## Ge₃SeS₂ (No. 11)
r²SCAN+rVV10 shifted to the HSE06 gap results
589 nm refractive index for polarization 12° off the c-axis: 3.90
refractive index nb at 589 nm: 4.35
index of refraction at 589 nm along a principal axis tilted 21° from a: 4.75

## BaZnOTe (Cmcm)
r²SCAN+rVV10 shifted to the HSE06 gap results
a-axis refractive index at 589 nm: 2.72
refractive index nb at 589 nm: 2.54
refractive index nc at 589 nm: 2.43